Simulation summary

We ran r2SCAN on Ra₂SrTeO₆ (Fm-3m) and found that its mean atomic volume is 16.4 Å³/atom.

When C₈H₁₂FNO₄S (P-1) is calculated with r2SCAN+rVV10, the mean atomic volume is 8.8 Å³/atom.